Computed values

cubic intermetallic Mn<sub>2</sub>FeSn (space group F-43m); PET-OMat-S (machine-learned potential); B<sub>0</sub>: 114 GPa
monoclinic HgZn<sub>3</sub>SSe<sub>3</sub> (space group Cm); PET-MAD-S 1.6 (machine-learned potential); B<sub>0</sub>: 60 GPa
cubic SnS<sub>2</sub> (tin sulfide) (space group Fd-3m); LDA; B<sub>0</sub>: 44 GPa; vs expt.: SnS2 (P-3m1): bulk modulus 27.9 GPa
tetragonal intermetallic Sc<sub>4</sub>NiCu<sub>3</sub> (space group P4/mmm); PBEsol; B<sub>0</sub>: 103 GPa
monoclinic intermetallic V<sub>9</sub>Mo<sub>2</sub> (space group C2/m); PET-OMat-S (machine-learned potential); B<sub>0</sub>: 181 GPa
orthorhombic intermetallic HfBi<sub>3</sub> (space group Cmcm); r²SCAN; B<sub>0</sub>: 62 GPa
monoclinic intermetallic YSn (space group P2<sub>1</sub>/m); HSE06; B<sub>0</sub>: 70 GPa
monoclinic SnGe<sub>2</sub>Si<sub>2</sub>C (space group Cm); PET-OMAD-S (machine-learned potential); B<sub>0</sub>: 91 GPa
cubic intermetallic TaPtCu<sub>4</sub> (space group F-43m); PET-OMAD-S (machine-learned potential); B<sub>0</sub>: 205 GPa
CoCu4Al5 (space group C2/m); SevenNet-0 (machine-learned potential); B<sub>0</sub>: 107 GPa
Zr4PtGa (space group P4/mcc); PET-OMat-S (machine-learned potential); B<sub>0</sub>: 111 GPa
orthorhombic Al<sub>3</sub>SbAs<sub>2</sub> (space group Cmcm); r²SCAN; B<sub>0</sub>: 81 GPa